| Crystal | Space group | Case | Theory | Remark | Energy of substitution [eV] |
|---|---|---|---|---|---|
| intermetallic Ba2MgAu6Al | R-3m | barium-site europium (Eu_Ba), 1 in 6 | PBEsol | - | 0.4 |
| intermetallic CaRh3Sn2 | P6mm | calcium-site lanthanum (La_Ca), 1 in 6 | PBEsol | - | -1.1 |
| CuInTe2 | I-42d | Cd substituting for In, 1 in 8 | optB88-vdW | doubtful: it includes the strain energy of another functional's geometry | 0.1 |
| gallium aluminum arsenide Ga5Al3As8 | R3m | aluminum-site lead (Pb_Al) (site 2 of 3), 1 in 9 | WC | doubtful: it includes the strain energy of another functional's geometry | 2.1 |
| β-B3Si | - | silicon-site iron (Fe_Si) (site 1 of 2), 1 in 8 | r2SCAN+rVV10 | - | 2.4 |
| intermetallic HfRh4Ga3 | P4/mmm | gallium-site zinc (Zn_Ga) (site 2 of 3), 1 in 12 | r2SCAN | - | 0.0 |
| tantalum cobalt sulfide Ta9Co2S6 | P-62m | cobalt-site nickel (Ni_Co), 1 in 4 | r2SCAN | - | -0.2 |
| beta-silver aluminate | - | silver-site lead (Pb_Ag), 1 in 8 | PBEsol | - | -0.6 |